Simulation summary

transition-state theory on optB88-vdW//r2SCAN+rVV10 (no better than guessing on published processes) run on pristine W(110) compared with an amorphous Si₃N₄ surface carrying 4.3 NH₂ and 4.3 NH groups per nm², initial uptake of Hf(NO3)4 after the inhibitor bis(dimethylamino)dimethylsilane (100 Pa; a full layer wherever it stays), gas-phase precursor at a pressure of 10 Pa (remark: r2SCAN+rVV10 missed its lab check on sticking probabilities; first steps on ideal surfaces, not a film's selectivity; one patch of a glass that a learned potential made; the slab has a lower form; this approach missed its lab check on selectivity; uptake on Si3N4 may be too high; uptake on W(110) may be too high) finished: log10 of the uptake rate on W(110) over that on Si3N4 (150 °C) = 0.0, log10 of the uptake rate on W(110) over that on Si3N4 (250 °C) = 0.5, log10 of the uptake rate on W(110) over that on Si3N4 (350 °C) = 1.4